HSE06 hybrid DFT predicts that rhombohedral Sb2Te3 [R-3m] has a theoretical direct band gap of 0.64 eV.